Crystal, Space group, Functional, Remark, Electron-phonon resistivity at 300 K [μΩ-cm]
Ta2NbAsP2, "Amm2, no. 38", r2SCAN, doubtful, 23.3
AlAgCu2, P4mm, r2SCAN, -, 5.4
Pd3Au, "Cmmm, no. 65", PBEsol, -, 8.3
Sc4ZrO4, "I4/m, no. 87", PBEsol, -, 34.7